First-principles data

Task: estimate the HSE06 hybrid DFT result for Pt substituting for Pd (12-fold site) in SrPd6Si4 in P-6m2 (1 in 18) (remark: doubtful: it includes the strain energy of another functional's geometry).
Answer: substitution energy E<sub>sub</sub> -0.22 eV

Task: estimate the GGA-PBEsol result for Sn substituting for Ag in hcp Ag in P63/mmc (1 in 36) (remark: doubtful).
Answer: substitution energy E<sub>sub</sub> -0.56 eV

Q: What does r2SCAN+SOC give for sulfur on the tellurium site (S<sub>Te</sub>) (site 3 of 4) in trigonal MoNb<sub>2</sub>Se<sub>2</sub>Te<sub>4</sub> in P3m1, No. 156 (substitution level 1/16) (remark: doubtful: it includes the strain energy of another functional's geometry)?
A: The substitution energy E<sub>sub</sub> is -1.34 eV.

Task: estimate the PET-OMAD-S (machine-learned potential) result for tantalum on the hafnium site (Ta<sub>Hf</sub>) in rhombohedral GaHf<sub>2</sub>N in R-3m, No. 166 (substitution level 1/14).
Answer: substitution energy E<sub>sub</sub> 1.04 eV